Computed values

PET-MAD-S 1.6 (machine-learned potential) run on Sc2TaNbRu4Si4 [No. 6], shear strain of +3.38% between the [001] and [100] directions finished: ΔE vs. the undeformed cell = 4.429 meV atom⁻¹, shear stress σs = 2.755 GPa
PET-OMat-S (machine-learned potential) run on SnSi2Ge3 [No. 119], -0.75% equibiaxial strain in (001) finished: ΔE vs. the undeformed cell = 0.894 meV atom⁻¹, mean in-plane stress σ∥ (positive = tensile) = -0.790 GPa